Au3 Pd4 Zn1(114) slab [#139] by RPBE (remark: on (114), next to Pd) → DFT-RPBE H2S dissociation barrier relative to the adsorbed molecule 0.28 eV, ETS for H2S dissociation in RPBE -0.083 eV, RPBE dissociative adsorption energy of H2S (adjacent fragments) -0.76 eV